{"formula": "LaO₈V₂Y", "sg": "I-4m2", "xc": "SevenNet-0+D3(BJ) (machine-learned potential)", "bulk modulus B [GPa]": 119}